Simulation summary

Calculations on the (112) surface of Mn2Fe3 in C2/c with r2SCAN meta-GGA yield a work function of 4.2 eV.
With a fit to the RPA's screening (on r2SCAN's bands), we obtain for alpha-aluminium oxide in R-3c an inverse range of the screening of 1.52 Å⁻¹.
With r2SCAN meta-GGA, we obtain for P_i in CoGa2Al6 in P-62m a volume that one added P atom takes up of 22.3 Å³ and a change of the cell's net moment with one P atom added of 0.00 μB.
Calculations on Sr3CaGa8(SeO3)16 in P1 with HSE06 hybrid DFT yield a formation energy of -1.4 eV/atom.